Relaxed structures from a DFT study of the gas-phase reaction RuO4 + Si(NH2)4 → RuO3(NHSi(NH2)3)(OH); second reactant: a molecular model of an amino group, surface modeled: silicon nitride

They can include metastable forms and fragments. Learned potentials proposed many of the starting structures.

A free molecule (8 H, 4 N, 4 O, 1 Ru and 1 Si atoms, triplet), relaxed in ωB97X-D3(BJ):
18
pbc="F F F"
Ru -1.378 -1.179 1.099
N 0.177 -0.885 0.088
H 0.384 -1.697 -0.485
Si 0.806 0.684 -0.388
N 1.015 1.496 1.098
H 0.827 2.478 1.205
H 1.094 1.012 1.978
N 2.293 0.473 -1.202
H 3.158 0.429 -0.69
H 2.36 0.054 -2.116
N -0.223 1.459 -1.501
H 0.146 2.089 -2.193
H -1.197 1.615 -1.298
O -1.396 -2.764 0.031
H -2.301 -3.095 -0.061
O -0.996 -1.616 2.619
O -1.614 0.608 1.063
O -3.154 -1.159 0.753

A free molecule (8 H, 4 N, 4 O, 1 Ru and 1 Si atoms, singlet), relaxed in ωB97X-D3(BJ):
18
pbc="F F F"
Ru -1.428 -1.164 1.09
N 0.154 -0.857 0.114
H 0.389 -1.678 -0.434
Si 0.807 0.699 -0.378
N 1.076 1.515 1.096
H 0.917 2.503 1.195
H 1.096 1.032 1.979
N 2.273 0.443 -1.217
H 3.148 0.4 -0.721
H 2.318 0.016 -2.128
N -0.222 1.491 -1.48
H 0.153 2.101 -2.187
H -1.188 1.678 -1.263
O -1.358 -2.763 0.029
H -2.247 -3.124 -0.09
O -1.065 -1.583 2.621
O -1.634 0.607 1.041
O -3.19 -1.316 0.735
